La2NiAlO6 (C2/m) / r2SCAN+U / density ρ 6.80 g cm⁻³
tetragonal La2PdPt3Sn4 (No. 115) / DFT-r2SCAN / density ρ 10.6 g cm⁻³
tetragonal LaPd2Sb2 (No. 129) / DFT-r2SCAN / density ρ 8.60 g cm⁻³
tetragonal V5ZnAl4 (No. 123) / DFT-r2SCAN / density ρ 4.95 g cm⁻³